Calculated properties

formula	symmetry	theory	mean width of the phonons, as a share of their frequency, in r2SCAN with dispersion forces at 300 K [%]
HgP	R3̄m, #166	Boltzmann equation in r2SCAN+rVV10	28.6